We ran r2SCAN+rVV10 on the band of the O-H stretch of hydrogen-bonded OH bonded to Si (the lower in wavenumber of 2 such; one mode per cell) at the reacting site before the step Sn-O-H* + HfCl4 → Sn-O-HfCl3* + HCl (earlier: SnCl4 binds at O-H and loses Cl as HCl, then H2O replaces the grafted group's Cl with OH, releasing HCl (three times)) on α-cristobalite SiO2(101) with 4.9 single silanols per nm² (1.6 nm² cell) (remark: such values missed their lab check in r2SCAN+rVV10; rough for a hydrogen-bonded group) and found that its anharmonic wavenumber (Morse estimate) is 3108 cm-1.
When the band of the free N-H stretch of hydrogen-bonded NH2 bonded to Hf and Si (one mode per cell) at the reacting site after the step N-H* + HfBr4 → N-HfBr3* + HBr on β-Si3N4(0001) functionalized with NH2 at 6.0/nm² and NH at 6.0/nm² (computational cell 1.5 nm² in area) is calculated with r2SCAN+rVV10 (remark: such values missed their lab check in r2SCAN+rVV10; the product may have lower forms; rough for a hydrogen-bonded group), the anharmonic wavenumber (Morse estimate) is 3272 cm-1.